Computed values

Compound; Symmetry; Case; Theory; Mean atomic volume [Å^3/atom]
GaAlN2; R3m; +3% biaxial strain in the (11-20) plane; DFT-LDA; 11.2